{"formula": "8-layer stack of BN in Ab Bc Ca Ab Bc Ca Ab Bc stacking", "case": "registry given bottom first, anions in caps", "xc": "r2SCAN+rVV10", "lattice constant (fixed at the lone layer's) [Å]": 2.498, "electrostatic potential step (vacuum above minus below) [mV]": 866.2, "out-of-plane 2D polarization (positive upward) [pC/m]": 7.669}
{"formula": "a 5-layer stack of MoS2 in AbA BcB CaC BcB CbC stacking", "case": "sites lettered from the bottom, anions in capitals", "xc": "rev-vdW-DF2", "remark": "not checked against measurements", "lattice constant (fixed at the lone layer's) [Å]": 3.163, "interlayer binding energy (per interface) [meV/Å²]": 22.69, "electrostatic potential step (vacuum above minus below) [mV]": -63.2, "out-of-plane 2D polarization (positive upward) [pC/m]": -0.560}
{"formula": "a bilayer of H-WSTe (S-W-Te from the bottom) on MoSe2 sliding from AbA BcB to AbA CaC stacking", "case": "sites lettered from the bottom, anions in capitals, strained to a common lattice", "xc": "optB86b-vdW", "remark": "not checked against measurements", "lattice constant [Å]": 3.317, "change in the electrostatic potential step (vacuum above minus below) [mV]": 139.7, "switchable 2D polarization (half the magnitude of the change in the vertical dipole per area) [pC/m]": 0.618}
{"formula": "AbA/BaB/AcA/BaB/AbA-stacked 5-layer WSe2", "case": "registry given bottom first, anions in caps", "xc": "optB86b-vdW", "remark": "not checked against measurements", "lattice constant (fixed at the lone layer's) [Å]": 3.297, "interlayer binding energy (per interface) [meV/Å²]": 25.13, "electrostatic potential step (vacuum above minus below) [mV]": 0.0, "out-of-plane 2D polarization (positive upward) [pC/m]": 0.000}
{"formula": "4-layer stack of InSe in AbbA BccB CaaC BccB stacking", "case": "registry given bottom first, anions in caps", "xc": "optB86b-vdW", "remark": "not checked against measurements", "lattice constant (fixed at the lone layer's) [Å]": 4.022, "interlayer binding energy (per interface) [meV/Å²]": 18.84, "electrostatic potential step (vacuum above minus below) [mV]": -7.1, "out-of-plane 2D polarization (positive upward) [pC/m]": -0.063}
{"formula": "a bilayer of α-In2Se3 (fourfold side up) on α-In2Se3 (fourfold side down) sliding from AbBcA BaCcB to AbBcA CbAaC stacking", "case": "under a vertical pressure of 8 GPa, sites lettered from the bottom, anions in capitals", "xc": "rev-vdW-DF2", "remark": "not checked against measurements; a layer's own planes slip at some shifts, so it may keep its form only by symmetry; the stacking is a saddle in r2SCAN+rVV10 once the layers' own planes may shear", "lattice constant (fixed at the lone layer's) [Å]": 4.057}
{"formula": "4-layer WS2 with AbA BcB CaC BcB stacking", "case": "registry given bottom first, anions in caps", "xc": "rev-vdW-DF2", "remark": "not checked against measurements", "lattice constant (fixed at the lone layer's) [Å]": 3.170, "interlayer binding energy (per interface) [meV/Å²]": 22.51, "electrostatic potential step (vacuum above minus below) [mV]": -61.1, "out-of-plane 2D polarization (positive upward) [pC/m]": -0.541}
{"formula": "5-monolayer MoSe2 film with AbA CaC AbA CaC AbA stacking order", "case": "registry given bottom first, anions in caps", "xc": "DFT (LDA)", "remark": "not checked against measurements", "lattice constant (fixed at the lone layer's) [Å]": 3.244, "electrostatic potential step (vacuum above minus below) [mV]": 0.0, "out-of-plane 2D polarization (positive upward) [pC/m]": 0.000}